DFT results

Q: What does DD-RSH-CAM give for the point defect Zn(Sn) in rutile SnO₂?
A: The emission width at 300 K (electron capture at charge 0) is 0.71 eV.

Q: What does DD-RSH-CAM give for the point defect K(In) in ZnInGaO₄ in R3m, rhombohedral?
A: The emission width at 300 K (electron capture at charge -1) is 0.65 eV.

Q: What does HSE06 give for the point defect Zn(C) in C in Fd3̄m, cubic?
A: The emission width at 300 K (hole capture at charge -2) is 0.30 eV.

Task: estimate the HSE06 result for the point defect Tiᵢ in wurtzite CdSe in P6₃mc, hexagonal (remark: a lower state may be missing; a charge may not be stable; this method missed its lab check on levels).
Answer: emission width at 300 K (electron capture at charge +3) 0.31 eV

Q: What does DD-RSH-CAM give for the point defect Crᵢ in baddeleyite-type HfO₂ (remark: a lower state may be missing; this method missed its lab check on levels)?
A: The emission width at 300 K (electron capture at charge +3) is 0.83 eV.

Task: estimate the HSE06 result for the point defect P(Mo) in 3R-MoS₂ (remark: this method missed its lab check on levels).
Answer: emission width at 300 K (electron capture at charge 0) 0.17 eV

Task: estimate the DD-RSH-CAM result for interstitial Zn in h-BN in P63/mmc (remark: a lower state may be missing; this method missed its lab check on levels).
Answer: emission width at 300 K (electron capture at charge +2) 0.72 eV

Q: What does HSE06 give for the point defect Pt(Ti) in rutile (TiO₂)?
A: The emission width at 300 K (electron capture at charge +1) is 0.62 eV.

Q: What does DD-RSH-CAM give for the point defect Siᵢ in B-Nb₂O₅ in C2/c, monoclinic (remark: a lower state may be missing; a less sure level; this method missed its lab check on levels)?
A: The emission width at 300 K (hole capture at charge +3) is 0.76 eV.

Q: What does HSE06 give for interstitial Cu in α-quartz GeO2 in P3121 (remark: a lower state may be missing; a less sure level; this method missed its lab check on levels)?
A: The emission width at 300 K (electron capture at charge +2) is 0.76 eV.

Q: What does HSE06 give for interstitial As in 4H-SiC in P63mc (remark: a lower state may be missing; the guest may have taken a host atom's site; this method missed its lab check on levels)?
A: The emission width at 300 K (electron capture at charge +2) is 0.52 eV.

Task: estimate the DD-RSH-CAM result for S on O's site in MgO in Fm-3m.
Answer: emission width at 300 K (electron capture at charge +1) 0.72 eV

Task: estimate the HSE06 result for Ba on In's site in bixbyite In2O3 in Ia-3 (on the 8a site with 6 O neighbours at a mean 2.18 Å) (remark: a lower state may be missing; not checked against measurements).
Answer: emission width at 300 K (electron capture at charge 0) 0.64 eV

Task: estimate the DD-RSH-CAM result for the point defect Ruᵢ in wurtzite ZnO in P6₃mc, hexagonal (remark: a lower state may be missing; this method missed its lab check on levels).
Answer: emission width at 300 K (electron capture at charge +3) 0.63 eV

Q: What does HSE06 give for the point defect Ru(Ta) in orthorhombic Ta₃N₅ (on the 8f site with 6 N neighbours at a mean 2.09 Å)?
A: The emission width at 300 K (hole capture at charge -1) is 0.47 eV.

Task: estimate the HSE06 result for Si on Te's site in 2H-MoTe2 in P63/mmc (remark: a lower state may be missing).
Answer: emission width at 300 K (hole capture at charge -1) 0.37 eV